* F diffusion along the coincidence interface of Ir(111) with Ta-terminated WC-type TaN(0001), matched at 16:13 surface cells, rotated by 13.9°, TaN strained by 2.7% and 2.7%: r²SCAN (remark: this method missed its lab check; an idealized interface; metastable, as the host can rebuild around the defect) E_seg relative to the most stable bulk Ir site (negative = bound) -4.25 eV
* intergranular diffusion of Ag along the Σ5 (210)[001] symmetrical tilt boundary in fcc Ir: r²SCAN (remark: this method missed its lab check) E_seg relative to the most stable bulk Ir site (negative = bound) -1.03 eV
* Ti diffusion along the coincidence interface of Ir(111) with N-terminated TiN(111), matched at 16:13 surface cells, rotated by 13.9°, TiN strained by 0.8% and 0.8%: RPBE (remark: the same calculation in r2SCAN missed its lab check; an idealized interface) E_seg relative to the most stable bulk Ir site (negative = bound) -1.20 eV
* N diffusion along the coincidence interface of Ir(111) with Si-terminated 3C-SiC(111), matched at 4:3 surface cells, rotated by 30°, SiC strained by 1.9% and 1.9%: RPBE (remark: the same calculation in r2SCAN missed its lab check; an idealized interface) E_seg relative to the most stable bulk Ir site (negative = bound) -1.68 eV
* S diffusion along the coincidence interface of Ir(111) with bcc Ta(110), matched at 6:5 surface cells, rotated by 19.5°, Ta strained by 0.8% and -1.3%: RPBE (remark: the same calculation in r2SCAN missed its lab check; an idealized interface; metastable, as the host can rebuild around the defect; the defect probably lies lower away from the interface) E_seg relative to the most stable bulk Ir site (negative = bound) -1.38 eV